Calculated properties

MgHgZnS3 (Imm2), (100) surface, 7.9 Å film; SCAN; electron affinity (EA): 4.20 eV
Al₂S₂Se (C2/m), nanosheet, 4 layers; rVV10; electron affinity (EA): 3.92 eV
Ga2AlP2Sb (Imm2), (100) surface, 8.0 Å film; MVS; electron affinity (EA): 4.10 eV
Y₂OS₂ (P2₁/c), (001) face, 10.1 Å film; r²SCAN; electron affinity (EA): 3.32 eV
CsGeTaS5 (P-1), (100) surface, 13.2 Å film; HSE; electron affinity (EA): 3.64 eV
NiCuF₆ (R3̄), (112̄0) face, 4.9 Å film; r²SCAN+rVV10; electron affinity (EA): 8.61 eV
Ba₂Nb₂O₇ (C2/m), (110) face, 12.4 Å film; r²SCAN; electron affinity (EA): 1.69 eV
LiFeCl₄ (I4̄), (100) face, 8.4 Å film; GGA-PBEsol; electron affinity (EA): 6.24 eV
CsAuTe (Pmma), (001) face, 7.3 Å film; r²SCAN; electron affinity (EA): 1.93 eV
MgHg2Te3 (Cc), (010) surface, 20.6 Å film; r²SCAN; electron affinity (EA): 4.32 eV
IrF₃ (R3̄c), (112̄0) face, 4.9 Å film; r²SCAN; electron affinity (EA): 6.10 eV
Sn₂Ge₃Te₅ (Cm), (010) face, 8.5 Å film; HISS; electron affinity (EA): 3.90 eV